{"compound": "monoclinic Ba3Bi2NbO9", "space_group": "C2/m", "method": "r²SCAN+rVV10", "heat of formation [eV/atom]": -2.54}
{"compound": "orthorhombic SSb3Sc4", "space_group": "Cmmm", "method": "r²SCAN+rVV10", "heat of formation [eV/atom]": -1.33}
{"compound": "orthorhombic AgCa2In", "space_group": "Pmma", "method": "r²SCAN", "heat of formation [eV/atom]": -0.43}
{"compound": "orthorhombic GaLaTe2", "space_group": "Pmc21", "method": "HSE06", "heat of formation [eV/atom]": -1.22}